* TlAgPuCl5 (C2/c): r²SCAN+rVV10 electron effective mass along c 8.7 mₑ
* Zn2As2O7 (zinc pyroarsenate) (C2/c): DFT (r2SCAN) average QTAIM charge of Zn 1.44 e, average QTAIM charge of As 2.87 e, average QTAIM charge of O -1.23 e
* (H3O)AsF6 (P-1): r²SCAN+rVV10 average Bader volume of H 1.3 Å³, average Bader volume of As 5.0 Å³, average Bader volume of O 15.3 Å³, average Bader volume of F 13.7 Å³
* VRhIr2 (Amm2): DFT (r2SCAN) main component V_zz of the EFG tensor at Rh -3.55 ×10²¹ V/m², EFG asymmetry (Rh) 0.62
* Ba3Mg2 (P-3m1): DFT (r2SCAN) spontaneous magnetization 0.027 T, spin polarisation at the Fermi level 11 %
* CeCu2Zn3 (P6/mmm): DFT (r2SCAN) Cu–Zn nearest-neighbor distance 2.58 Å, Ce–Cu nearest-neighbor distance 3.00 Å
* VCoNi2 (Amm2): DFT (r2SCAN) 3d orbital population per V atom (occupied states) 4.0, occupied V 3d band centre relative to E_F -2.66 eV, 3d orbital population per Co atom (occupied states) 7.8, occupied Co 3d band centre relative to E_F -2.55 eV, 3d orbital population per Ni atom (occupied states) 8.8, occupied Ni 3d band centre relative to E_F -2.58 eV
* Sr2Au4GeSi3 (P-4m2): hybrid DFT (HSE06) calculated VBM–CBM gap 0.00 eV
* Rb2TlScBr6 (R-3): r²SCAN+rVV10 shifted to the HSE06 gap refractive index at 589 nm (E ⊥ c) 1.93, n_c(589 nm) 1.89
* Ti2Al (Cmcm): DFT (r2SCAN) volume 16.7 Å3/atom
* Sr2Pd2Zn3 (C2/m): DFT (r2SCAN) elastic constant C44 44.0 GPa, elastic constant C55 25.3 GPa, elastic constant C66 22.5 GPa, elastic constant C15 -4.5 GPa, elastic constant C25 6.9 GPa, elastic constant C35 9.1 GPa
* C28H24Cu2N6O12 (P-1): r²SCAN+rVV10 shifted to the HSE06 gap lowest photon energy with direct absorption coefficient α_dir ≥ 1 μm⁻¹ 3.53 eV, calculated absorption onset energy minus bandgap 0.15 eV, lowest photon energy with direct absorption coefficient α_dir ≥ 10 μm⁻¹ 4.74 eV, absorption coefficient at 589 nm from direct transitions 0.00 per μm, photovoltaic efficiency limit of a 0.5 μm film from direct optical transitions 0.7 %
* PbOsBr6 (C2/c): r²SCAN+rVV10 shifted to the HSE06 gap n(589 nm) at 17° from c 2.60, index of refraction for b-polarized light (589 nm) 2.82, index of refraction at 23° to the a-axis for a wavelength of 589 nm 3.42
* IrZn8Ga2 (C2/m): DFT (r2SCAN) formation energy from the elements -0.09 eV atom⁻¹
* LaYSb2 (R-3m), Mössbauer hyperfine parameters of 121Sb: r²SCAN+rVV10 Sb Mössbauer shift δ (w.r.t. InSb) 1.24 mm/s, signed quadrupole coupling constant (QCC) of Sb -0.02 mm/s, main component V_zz of the EFG tensor at Sb 0.051 ×10²¹ V/m², EFG asymmetry (Sb) 0.00
* Ti3IrS6 (R-3): DFT (r2SCAN) formation energy from the elements -1.34 eV atom⁻¹
* HfNi4Al (F-43m): DFT (r2SCAN) 5d orbital population per Hf atom (occupied states) 3.2, occupied Hf 5d band centre relative to E_F -3.17 eV, 3d orbital population per Ni atom (occupied states) 8.8, occupied Ni 3d band centre relative to E_F -2.25 eV, 3p orbital population per Al atom (occupied states) 2.5, occupied Al 3p band centre relative to E_F -4.01 eV
* La2ZnPtO6 (R-3): DFT (r2SCAN) cohesive energy with SOC 5.59 eV atom⁻¹
* Fe3Pt (Pm-3n): DFT (r2SCAN) logarithmic derivative of the magnetic moment with respect to volume 0.43, B 192 GPa
* Ba2Zn2(PO4)2(TeO3) (P21/c): DFT (r2SCAN) volume 14.9 Å3/atom
* WOCl4 (tungsten(VI) oxytetrachloride) (I4): r²SCAN+rVV10 m_e* in the ab plane 2.1 mₑ, electron effective mass along c 9.9 mₑ
* CrMn2GaC (P4/mmm): DFT (r2SCAN) average Bader volume of Cr 11.1 Å³, average Bader volume of Mn 11.2 Å³, average Bader volume of Ga 17.2 Å³, average Bader volume of C 10.1 Å³
* Sr4Pd4Sn3 (C2/c): DFT (r2SCAN) average QTAIM charge of Sr 1.35 e, average QTAIM charge of Pd -1.03 e, average QTAIM charge of Sn -0.42 e
* RbCuCl4 (C2/c): r²SCAN+rVV10 magnitude of the Cu quadrupole coupling constant 73.4 MHz, highest-frequency Cu NQR line 36.7 MHz